Computed values

Formula; Case; Theory; Remark; Result
bare Ru(0001) surface; "reaction Ru(cymene)(chd) → C16H21Ru* + H* (by C-H scission; Ru(cymene)(chd) = (1,3-cyclohexadiene)(p-cymene)ruthenium), 1.01 nm² supercell, gas pressure 10 Pa"; transition-state theory on r2SCAN+rVV10; "this method missed its lab check on sticking probabilities; a higher saddle may lie on the way; crowded by its periodic images; the adsorbed molecule has a nearly broken bond; with estimated vibrations"; "Arrhenius activation energy of the reaction from the adsorbed state (250 °C) 0.86 eV; log10 of the prefactor of the reaction from the adsorbed state in s⁻¹ (250 °C) 12.7; log10 of the rate constant of the reaction from the adsorbed state in s⁻¹ (250 °C) 4.4"
bare Cu(111) surface; "reaction PhNMe2 → C8H10N* + H* (by C-H scission; PhNMe2 = N,N-dimethylaniline), 0.88 nm² supercell, gas pressure 10 Pa"; transition-state theory on optB88-vdW//r2SCAN+rVV10; r2SCAN+rVV10 missed its lab check on sticking probabilities; "Arrhenius activation energy of the reaction from the adsorbed state (250 °C) 1.02 eV; log10 of the rate constant of the reaction from the adsorbed state in s⁻¹ (250 °C) 2.7; log10 of the reverse rate constant in s⁻¹ (250 °C) 8.6; log10 of the reaction probability per collision (250 °C) -4.9"
hydroxylated monoclinic HfO2(-111), with 2.3 terminal OH and 2.3 bridging OH per nm²; reaction O-H* + Hf(NMe2)4 → O-Hf(NMe2)3* + HNMe2 (Hf(NMe2)4 = tetrakis(dimethylamido)hafnium), 1.31 nm² cell, gas at 10 Pa; transition-state theory on ωB97M-V//r2SCAN+rVV10; r2SCAN+rVV10 missed its lab check on sticking probabilities; "Arrhenius activation energy of the reaction from the adsorbed state (250 °C) 0.23 eV; log10 of the rate constant of the reaction from the adsorbed state in s⁻¹ (250 °C) 10.5; log10 of the reverse rate constant in s⁻¹ (250 °C) 10.5; log10 of the reaction probability per collision (250 °C) 0.0"
amorphous Al2O3 with 7.2 OH per nm², carrying the product of MoCl5 → MoCl4* + Cl* (with one of the surface's O pulled off it and onto the Mo in the product's settled form, so that the unit has no bond to the surface); reaction MoOCl4* + H2 → MoHOCl3* + HCl, 1.11 nm² cell, gas at 10 Pa; transition-state theory on rev-vdW-DF2//r2SCAN+rVV10; "not checked against measurements; one patch of a glass that a learned potential made; the precursor's own reaction is doubtful; the slab has a lower form"; "Arrhenius activation energy of the reaction from the adsorbed state (250 °C) 0.99 eV; log10 of the rate constant of the reaction from the adsorbed state in s⁻¹ (250 °C) 0.1; log10 of the reverse rate constant in s⁻¹ (250 °C) 11.0; Arrhenius activation energy of desorption of the gaseous product (250 °C) 0.44 eV; log10 of the rate constant of desorption of the gaseous product in s⁻¹ (250 °C) 11.0; log10 of the reaction probability per collision (250 °C) -12.4"
bare W(110) surface; "reaction [C2H3O2]* + Mo(CO)6 → [C2H3O2]Mo(CO)5* + CO at a full inhibitor layer of acetic acid (bound by AcOH → C2H3O2* + ½ H2; 7.4 per nm²), 1.48 nm² supercell, gas pressure 10 Pa"; transition-state theory on rev-vdW-DF2//r2SCAN+rVV10; "not checked against measurements; with estimated vibrations"; "Arrhenius activation energy of the reaction from the adsorbed state (250 °C) 1.31 eV; log10 of the rate constant of the reaction from the adsorbed state in s⁻¹ (250 °C) -2.7; log10 of the reverse rate constant in s⁻¹ (250 °C) 5.3; log10 of the reaction probability per collision (250 °C) -17.2"
SiOCH, modeled as methylated amorphous SiO2 with 2.8 Si-CH3 and 1.4 OH per nm²; "reaction O-[C3H9Si]* + TaCl5 → O-TaCl4* + [C3H9Si]Cl at a full inhibitor layer of (dimethylamino)trimethylsilane (bound by SiMe3(NMe2) + H* → SiC3H9* + C2H7N; 0.7 per nm²), 1.45 nm² supercell, gas pressure 10 Pa"; transition-state theory on rev-vdW-DF2//r2SCAN+rVV10; "not checked against measurements; one patch of a glass that a learned potential made; the slab may have a lower form; with estimated vibrations"; "Arrhenius activation energy of the reaction from the adsorbed state (400 °C) 1.63 eV; log10 of the rate constant of the reaction from the adsorbed state in s⁻¹ (400 °C) 0.0; log10 of the reverse rate constant in s⁻¹ (400 °C) -1.2; log10 of the reaction probability per collision (400 °C) -14.4"
non-crystalline Si3N4 with 4.3 surface NH2 and 4.3 surface NH per square nanometer; "reaction [C3H6Cl2Si]H* + RuO4 → [C3H6Cl2Si]ORuO2(OH)* at a full inhibitor layer of trichloro(propyl)silane (bound by Si(nPr)Cl3 + H* → SiC3H7Cl2* + HCl; 2.6 per nm²), 1.16 nm² supercell, gas pressure 10 Pa"; transition-state theory on r2SCAN+rVV10; "not checked against measurements; its edge-sharing tetrahedra may be unusually reactive; one patch of a glass that a learned potential made; the slab has a lower form; with estimated vibrations"; "Arrhenius activation energy of the reaction from the adsorbed state (250 °C) 1.04 eV; log10 of the prefactor of the reaction from the adsorbed state in s⁻¹ (250 °C) 12.2; log10 of the rate constant of the reaction from the adsorbed state in s⁻¹ (250 °C) 2.2; log10 of the reverse rate constant in s⁻¹ (250 °C) -2.3; log10 of the reaction probability per collision (250 °C) -10.0"
amorphous Ta2O5 surface bearing 4.7 OH groups per nm²; reaction O-H* + HfCp2Cl2 → O-Hf(C5H5)2Cl* + HCl (HfCp2Cl2 = dichlorobis(cyclopentadienyl)hafnium), 1.27 nm² supercell, gas pressure 10 Pa; transition-state theory on ωB97M-V//r2SCAN+rVV10; "r2SCAN+rVV10 missed its lab check on sticking probabilities; one patch of a glass that a learned potential made; the slab has a lower form; with estimated vibrations"; "Arrhenius activation energy of the reaction from the adsorbed state (250 °C) 0.73 eV; log10 of the rate constant of the reaction from the adsorbed state in s⁻¹ (250 °C) 4.4; log10 of the reverse rate constant in s⁻¹ (250 °C) 10.8; log10 of the reaction probability per collision (250 °C) -0.1"
clean TiN(100) surface; "reaction [C2F3O2]* + MoO2Cl2 → Cl* + [C2F3O2]MoO2Cl* at a full inhibitor layer of CF3COOH (bound by CF3COOH → C2O2F3* + ½ H2; 5.6 per nm²), less one molecule per cell,, 1.78 nm² supercell, gas pressure 10 Pa"; transition-state theory on optB88-vdW//r2SCAN+rVV10; "not checked against measurements; an unconfirmed saddle; with estimated vibrations"; "Arrhenius activation energy of the reaction from the adsorbed state (400 °C) 3.10 eV; log10 of the rate constant of the reaction from the adsorbed state in s⁻¹ (400 °C) -10.0; log10 of the reverse rate constant in s⁻¹ (400 °C) 7.6; log10 of the forward rate per site in s⁻¹, ignoring the reverse reaction (400 °C) -12.6"
hydroxylated rutile SnO2(110), with 4.7 terminal OH and 4.7 bridging OH per nm²; reaction OH* + BuSH → SBu* + H2O (BuSH = butanethiol), 1.29 nm² cell, gas at 10 Pa; transition-state theory on r2SCAN+rVV10; "this method missed its lab check on sticking probabilities; sensitive to the slab's thickness"; "Arrhenius activation energy of the reaction from the adsorbed state (250 °C) 1.23 eV; log10 of the prefactor of the reaction from the adsorbed state in s⁻¹ (250 °C) 11.3; log10 of the rate constant of the reaction from the adsorbed state in s⁻¹ (250 °C) -0.5; log10 of the reverse rate constant in s⁻¹ (250 °C) -0.5; log10 of the reaction probability per collision (250 °C) -12.3"
OH-covered Cu2O(100) (5.6 bridging OH per nm²), a model for native Cu oxide; "reaction Ru(tmm)(CO)3 → Ru(tmm)(CO)2* + CO (Ru(tmm)(CO)3 = tricarbonyl(trimethylenemethane)ruthenium) at a full inhibitor layer of acetylacetone (enol) (bound by Hacac + OH* → C5H7O2* + H2O; 2.8 per nm²), less one molecule per cell,, 1.43 nm² supercell, gas pressure 10 Pa"; transition-state theory on r2SCAN+rVV10; "not checked against measurements; from a constrained structure, not a true saddle; with estimated vibrations"; "Arrhenius activation energy of the reaction from the adsorbed state (250 °C) 1.45 eV; log10 of the prefactor of the reaction from the adsorbed state in s⁻¹ (250 °C) 12.4; log10 of the rate constant of the reaction from the adsorbed state in s⁻¹ (250 °C) -1.6; log10 of the reverse rate constant in s⁻¹ (250 °C) 8.2; log10 of the reaction probability per collision (250 °C) -14.1"
(0001) facet of wurtzite-type ZnO bearing 5.6 bridging hydroxyl (OH) groups per square nanometer; reaction O-H* + Hf(NMe2)4 → O-Hf(NMe2)3* + HNMe2 (Hf(NMe2)4 = tetrakis(dimethylamido)hafnium), 1.08 nm² supercell, gas pressure 10 Pa; transition-state theory on HSE06-D3(BJ)//r2SCAN+rVV10; "r2SCAN+rVV10 missed its lab check on sticking probabilities; crowded by its periodic images; includes a rearrangement of the surface; the polar slab has an unscreened field"; "Arrhenius activation energy of the reaction from the adsorbed state (250 °C) 0.38 eV; log10 of the rate constant of the reaction from the adsorbed state in s⁻¹ (250 °C) 8.7"
bare NiAl(110); "reaction [C6H6N]* + HfCl4 → Cl* + [C6H6N]HfCl3 at a full inhibitor layer of aniline (bound by aniline → C6H6N* + ½ H2; 4.3 per nm²), less one molecule per cell,, 0.92 nm² cell, gas at 10 Pa"; transition-state theory on optB88-vdW//r2SCAN+rVV10; "not checked against measurements; from a constrained structure, not a true saddle; with estimated vibrations"; "Arrhenius activation energy of the reaction from the adsorbed state (250 °C) 0.49 eV; log10 of the rate constant of the reaction from the adsorbed state in s⁻¹ (250 °C) 8.4; log10 of the reverse rate constant in s⁻¹ (250 °C) 5.8; log10 of the reaction probability per collision (250 °C) -1.7"
bare Mo(110); "reaction MoO2Cl2 → MoO2Cl* + Cl* at a full inhibitor layer of 1,3-dimethylimidazol-2-ylidene (bound by IMe → C5H7N2* + ½ H2; 2.6 per nm²), less one molecule per cell,, 1.54 nm² cell, gas at 10 Pa"; transition-state theory on r2SCAN+rVV10; "not checked against measurements; a structure isn't fully relaxed; from a constrained structure, not a true saddle; with estimated vibrations"; "Arrhenius activation energy of the reaction from the adsorbed state (400 °C) 1.04 eV; log10 of the prefactor of the reaction from the adsorbed state in s⁻¹ (400 °C) 13.2; log10 of the rate constant of the reaction from the adsorbed state in s⁻¹ (400 °C) 5.4; log10 of the reverse rate constant in s⁻¹ (400 °C) 10.7"
AlN(0001) surface terminated by NH2 on three quarters of the top Al and by NH3 on the remaining quarter; reaction N-H* + HfCp(OMe)3 → N-Hf(C5H5)(OMe)2* + MeOH (HfCp(OMe)3 = (cyclopentadienyl)trimethoxohafnium), 1.00 nm² supercell, gas pressure 10 Pa; transition-state theory on r2SCAN+rVV10; "this method missed its lab check on sticking probabilities; a lower path may exist; the polar slab has an unscreened field"; "Arrhenius activation energy of the reaction from the adsorbed state (250 °C) 1.19 eV; log10 of the prefactor of the reaction from the adsorbed state in s⁻¹ (250 °C) 11.2; log10 of the rate constant of the reaction from the adsorbed state in s⁻¹ (250 °C) -0.3; log10 of the reverse rate constant in s⁻¹ (250 °C) 6.4; log10 of the reaction probability per collision (250 °C) -14.1"
bare Ir(111) surface; reaction aniline → NHPh* + H* (by N-H scission), 1.02 nm² supercell, gas pressure 10 Pa; transition-state theory on r2SCAN+rVV10; this method missed its lab check on sticking probabilities; "Arrhenius activation energy of the reaction from the adsorbed state (250 °C) 0.87 eV; log10 of the prefactor of the reaction from the adsorbed state in s⁻¹ (250 °C) 13.2; log10 of the rate constant of the reaction from the adsorbed state in s⁻¹ (250 °C) 4.9; log10 of the reverse rate constant in s⁻¹ (250 °C) 8.9; log10 of the reaction probability per collision (250 °C) 0.0"